Simulation summary

Pd2OCl2 (space group I41/amd) by rev-vdW-DF2 → net spin moment 0.00 μ_B/atom
AcTc4Ge2 (space group Cmmm) by r²SCAN → net spin moment 0.00 μ_B/atom
Ni3InGaS2 (space group R-3m) by r²SCAN → net spin moment 0.00 μ_B/atom
Y$_{3}$CuO$_{6}$ (space group P$\bar{1}$, No. 2) by r2SCANh → net spin moment 0.00 μ_B/atom
Y$_{4}$B$_{5}$F$_{4}$ (space group Amm2, No. 38) by r²SCAN → net spin moment 0.00 μ_B/atom
Ca2Pd2In (space group C2/c) by r2SCAN+rVV10 → net spin moment 0.00 μ_B/atom
PtTl$_{2}$Bi$_{2}$ (space group P4bm, No. 100) by r2SCAN+rVV10 → net spin moment 0.00 μ_B/atom
V$_{2}$Ni (space group I4/mcm, No. 140) by r²SCAN → net spin moment 0.00 μ_B/atom
NaScMo2O8 (space group P-3m1) by r²SCAN → net spin moment 0.00 μ_B/atom
Ag$_{3}$AsI$_{6}$ (space group P$\bar{3}$, No. 147) by r2SCAN+rVV10 → net spin moment 0.00 μ_B/atom
Ni$_{4}$CoO$_{5}$ (space group I4/m, No. 87) by r2SCAN+U → net spin moment 0.00 μ_B/atom
ScTi$_{2}$VC$_{4}$ (space group R$\bar{3}$m, No. 166) by r²SCAN → net spin moment 0.00 μ_B/atom
Tl$_{2}$HgBr$_{4}$ (space group P4/mmm, No. 123) by r²SCAN → net spin moment 0.00 μ_B/atom
LaCuSi$_{3}$ (space group I4mm, No. 107) by r2SCAN+rVV10 → net spin moment 0.00 μ_B/atom
BaThTe$_{4}$ (space group C2/m, No. 12) by r2SCAN+rVV10 → net spin moment 0.00 μ_B/atom
Ga(NH$_{2}$)F$_{2}$ (space group Imm2, No. 44) by r2SCAN+rVV10 → net spin moment 0.00 μ_B/atom
LuCoC$_{2}$ (space group Amm2, No. 38) by r2SCAN+rVV10 → net spin moment 0.00 μ_B/atom
SiHClF$_{6}$ (space group P1, No. 1) by r2SCAN+D4 → net spin moment 0.00 μ_B/atom
CsCd$_{4}$P$_{3}$ (space group P4/mmm, No. 123) by r²SCAN → net spin moment 0.00 μ_B/atom
K3NaBe2F8 (space group P-3m1) by r2SCAN+rVV10 → net spin moment 0.00 μ_B/atom
YAg$_{2}$In (space group Fm$\bar{3}$m, No. 225) by r²SCAN → net spin moment 0.00 μ_B/atom
ThTe$_{5}$ (space group Cmcm, No. 63) by r2SCAN+rVV10 → net spin moment 0.00 μ_B/atom
Cd$_{2}$P$_{3}$I (space group C2/c, No. 15) by HSE → net spin moment 0.00 μ_B/atom
Ni3ZnGaGe (space group P-6m2) by r²SCAN → net spin moment 0.00 μ_B/atom
CsRb$_{2}$Ta(O$_{2}$)$_{4}$ (space group I$\bar{4}$2m, No. 121) by r²SCAN → net spin moment 0.00 μ_B/atom
rhombohedral LaOF by optB86b-vdW → net spin moment 0.00 μ_B/atom
RbInO2 (space group R-3m) by r²SCAN → net spin moment 0.00 μ_B/atom
SnSiO$_{4}$ (space group Cmmm, No. 65) by HSE → net spin moment 0.00 μ_B/atom
BaTaNbO$_{6}$ (space group Pmc2$_{1}$, No. 26) by GGA-PBEsol → net spin moment 0.00 μ_B/atom
SrRuP (space group P4/nmm, No. 129) by r2SCAN+rVV10 → net spin moment 0.00 μ_B/atom
Ca6Tl5F2 (space group I4/mmm) by GGA-PBE → net spin moment 0.00 μ_B/atom
NaRuO$_{4}$ (space group I4$_{1}$/a, No. 88) by r2SCAN+rVV10 → net spin moment 0.00 μ_B/atom